First-principles data

Compound & Symmetry & Case & Functional & Zr–Se nearest-neighbour bond length for charge +2 [angstrom] & Zirconium displacement from the lattice site in the +2 charge state [angstrom] \\
\hline
ordered Mg0.5Zn0.5Se & #115 & zirconium substituting for magnesium, alloy with an ordered atomic arrangement & hybrid DFT (HSE06) & 2.54 & 0.01 \\